DFT results

## LaNbO₄ (P2/c, monoclinic)
r²SCAN results
mean La–neighbor distance (8 nearest neighbors): 2.505 Å